PET-MAD-S 1.6 (machine-learned potential) predicts that Zr2C [P-3m1] has a compression modulus of 105 GPa.

PBEsol gives Sc$_{3}$Co$_{2}$Ag$_{3}$ [No. 189] a compression modulus of 108 GPa.

r2SCAN predicts that Cs$_{3}$ClBr$_{2}$ [No. 164] has a compression modulus of 13 GPa.

r2SCAN gives OsNi$_{6}$Cu [No. 123] a compression modulus of 241 GPa.